Q: What does harmonic transition-state theory on RPBE//rev-vdW-DF2 give for the loss of one H atom from adsorbed CH2CHCHCH2 to the Rh(211) surface, leaving CH2CHCCH2* and H*, at an oxygen precoverage of 5.6 atoms per nm² (supercell area of 1.07 nm²) (remark: the layer rearranges into a higher form than its reference, and a lower one may exist; the search may have missed a lower arrangement of the layer; any barrier to entering the layer is left out)?
A: The log10 of the reaction probability per collision from the gas (300 °C, if the layer doesn't block it) is -8.1.

Q: What does harmonic transition-state theory on r2SCAN+rVV10//rev-vdW-DF2 give for the reaction Ru(CH3)Cp(CO)2* → Ru(cyclo[CCHCHCHCH])(CH3)(CO)2* + H* on Ru(0001) precovered with 6.3 CH3 per nm² (supercell area of 1.59 nm²) (remark: the same calculation in rev-vdW-DF2 missed its lab check on clean surfaces' barriers; the layer rearranges into a higher form than its reference, and a lower one may exist; the search may have missed a lower arrangement of the layer; any barrier to entering the layer is left out; may be too fast, as any rise to the separated fragments isn't counted)?
A: The log10 of the reaction probability per collision from the gas (300 °C, if the layer doesn't block it) is 0.0.

Q: What does harmonic transition-state theory on r2SCAN+rVV10//rev-vdW-DF2 give for the reaction Mo(C6H6)2* → Mo(C6H6)* + C6H6* on Mo(321) precovered with 10.8 O per nm² (1.67 nm² cell) (remark: the same calculation in rev-vdW-DF2 missed its lab check on clean surfaces' barriers; the barrier may be far too high, as the top wasn't joined to the reactant; no saddle, as the path falls straight to the products; may be too fast, as any rise to the separated fragments isn't counted)?
A: The log10 of the reaction probability per collision from the gas (300 °C, if the layer doesn't block it) is -10.3.

Q: What does harmonic transition-state theory on RPBE//rev-vdW-DF2 give for the reaction CH3OH* → CH3O* + H* on Ir(211) precovered with 12.8 F per nm² (1.09 nm² cell) (remark: the barrier may be far too high, as the path may not begin at the reactant's lowest pose; any barrier to entering the layer is left out)?
A: The log10 of the reaction probability per collision from the gas (300 °C, if the layer doesn't block it) is -14.7.